First-principles data

We ran PBEsol, with the gap widened to HSE06's on MgHg2CdGe2Si2P8 [P-4] (carriers: holes) and found that its ε_∞ (scissor-corrected to the HSE06 gap) is 10.0 and its ε_static (E_g widened to the HSE06 value) is 13.0.